Calculated properties

With hybrid DFT (HSE06), we obtain for nitrogen at an interstitial site adjacent to a titanium-for-hafnium substitution in m-hafnium oxide (spin magnetic moments of 0 and 1 μB in charge states +1 and 0, respectively, metastable in charge state 0) (remark: one charge is never the lowest (negative U); the host also self-traps holes; such energies were too low in their lab check) a photon energy of vertical emission on hole capture at charge 0, if radiative of 2.63 eV and a vertical photoionisation energy for hole release from charge state +1 of 4.54 eV.